DFT results

Calculations on a lone Ta ad-atom on Al(110) with r2SCAN+rVV10 yield a shortest distance to an Al atom at the transition state of the lowest-barrier hop of 2.50 Å, a transition-state height above the clean surface's topmost atom, for the lowest-barrier hop of 1.83 Å and a Hirshfeld spin moment (absolute value) of the diffusing adatom at the top of the lowest hopping barrier of 1.67 μ_B.